Q: What does SevenNet-0 (machine-learned potential) give for Sc4Ru3Co [I4/mmm]?
A: The formation energy is -0.55 eV per atom.